compound & symmetry & case & functional & remark & result \\
\hline
Ge$_{7}$C & Pmm2, No. 25 & - & HSE06 hybrid DFT & - & calculated energy gap 0.00 eV \\
C$_{6}$H$_{11}$NO$_{2}$ & Pna2$_{1}$, No. 33 & external pressure of 4 GPa & r2SCAN+D3(BJ) & - & electron band mass 1.88 m_0 \\
Sn4SSeTe2 & Cmmm & at the lattice parameters of Ge4SSeTe2 & r2SCAN meta-GGA & - & average nearest-neighbor distance 2.856 Å; mean distance d$_{avg}$ of the 6 nearest atoms from the Sn site 2.882 Å \\
Pd5AuCd2 & I4/mmm & - & DFT-LDA & - & D(E) averaged from about 0.2 eV below to about 0.2 eV above E$_{F}$ 0.678 states/eV per atom \\
ordered SrMn$_{2}$Si$_{1.5}$Ge$_{0.5}$ & Amm2, No. 38 & external pressure of 2 GPa & HSE06 hybrid DFT & - & D(E) averaged from about 0.2 eV below to about 0.2 eV above E$_{F}$ 0.384 states/eV per atom; spin polarization P close to the Fermi level 4.80 %; maximum spin magnetic moment on a single atom 3.596 μB \\
Nb3Mn8Zn & P3m1 & - & PET-OMat-S (machine-learned potential) & - & average volume per atom 12.9 Å³ per atom \\
barium palladium sulfide (Ba$_{2}$PdS) & R-3m, No. 166 & - & HSE06 hybrid DFT & - & c$_{33}$ 60.18 GPa; c$_{44}$ 22.72 GPa; ν (Hill average) 0.273; longitudinal acoustic velocity (polycrystalline average) 3.466 km/s; transverse wave speed c$_{T}$ in a polycrystalline solid 1.936 km/s; elastic Debye temperature θ$_{D}$ 198.2 K \\
CaPb$_{2}$B$_{6}$O$_{12}$ & R-3, No. 148 & - & DFT (PBEsol) & - & optical absorption threshold at 10 per micron 4.898 eV; reflectivity R(λ = 589 nm) 10.55 %; RI at 589 nm 1.962; optical constant k at λ = 589 nm 0.000; RI at 193 nm 2.311; optical constant k at λ = 193 nm 1.069 \\
NbHf$_{3}$C$_{2}$N$_{2}$ & R-3m, No. 166 & - & MS-B86bl & doubtful: the k-mesh, or the interpolation on it, may be too coarse & D(E) averaged from about 0.2 eV below to about 0.2 eV above E$_{F}$ 0.280 states/eV per atom \\
PdPtTe$_{3}$Se & P3m1, No. 156 & - & DFT (PBEsol) & - & D(E) averaged from about 0.2 eV below to about 0.2 eV above E$_{F}$ 0.470 states/eV per atom; Hill-averaged shear modulus G$_{H}$ 32.89 GPa; isotropic Young's modulus in the Voigt–Reuss–Hill (VRH) scheme 85.34 GPa; c$_{11}$ 144.1 GPa; c$_{12}$ 56.97 GPa; c$_{13}$ 46.58 GPa \\
Ti3Nb3Pd2 & R32 & - & PET-OMat-S (machine-learned potential) & without LO-TO splitting & highest optical phonon frequency at Γ 288 cm^-1 \\
intermetallic HfMnCoRh & F-43m, No. 216 & uniaxial strain ∥ [001]: +0.5% & MACE-MPA-0 (machine-learned potential) & - & average volume per atom 14.9 Å³ per atom \\
TaCu$_{3}$S$_{3}$Te & R3m, No. 160 & uniaxial strain ∥ [1-100]: -2% & B3LYP & - & calculated energy gap 2.86 eV \\
HfGeN$_{2}$O & Cc, No. 9 & -0.5% (001) biaxial strain & HSE06 hybrid DFT & - & longest O bond length in the first coordination shell 1.919 Å; strain perpendicular to the (001) plane 0.494 % \\
AlLaP$_{2}$O$_{6}$ & R-3m, No. 166 & external pressure of 15 GPa & GW (G₀W₀@HSE06) & - & calculated minimum direct band gap 5.265 eV \\
La2NiGaO6 & C2/m & spins alternating (010) planes & r2SCAN meta-GGA & - & calculated energy gap 0.50 eV \\
dimorphite (tetraarsenic trisulfide) & - & external pressure of 0.5 GPa & N12 & - & harmonic mean of the directional hole effective masses 1.669 m_0 \\
thallium copper tin telluride (TlCuSnTe$_{3}$) & P2$_{1}$/m, No. 11 & - & vdW-DF2 & doubtful: it includes the strain energy of another functional's geometry & E$_{form}$ 0.01 eV/atom \\
intermetallic W$_{2}$IrPtNi$_{2}$ & P4mm, No. 99 & - & PET-OMat-S (machine-learned potential) & - & average volume per atom 14.0 Å³ per atom \\
BaZnO2 & P3121 & -1% uniaxial strain along [0001] & HSE06 hybrid DFT & - & calculated minimum direct band gap 4.019 eV; strain energy E$_{s}$ 0.525 meV per atom; uniaxial stress σ (positive in tension) -0.905 GPa \\
iron cobalt boride (FeCo$_{2}$B$_{4}$) & Immm, No. 71 & - & HSE06 hybrid DFT & - & D(E) averaged from about 0.2 eV below to about 0.2 eV above E$_{F}$ 0.164 states/eV per atom; spin polarization P close to the Fermi level -19.93 %; maximum spin magnetic moment on a single atom 2.904 μB \\
Pd$_{5}$YCaAsP & P4mm, No. 99 & - & r2SCAN meta-GGA & - & E$_{form}$ -0.85 eV/atom \\
magnesium indium tin phosphide (MgInSnP) & P4mm, No. 99 & - & WC & - & D(E) averaged from about 0.2 eV below to about 0.2 eV above E$_{F}$ 0.351 states/eV per atom; average band velocity magnitude at E$_{F}$ 6.137 10⁵ m/s \\
SbAlO$_{3}$ & Cm, No. 8 & in the SbGaO$_{3}$ lattice & HSE06 hybrid DFT & - & optical absorption threshold at 10 per micron 4.834 eV; reflectivity R(λ = 589 nm) 11.00 %; RI at 589 nm 1.992; optical constant k at λ = 589 nm 0.000; RI at 193 nm 2.303; optical constant k at λ = 193 nm 0.447 \\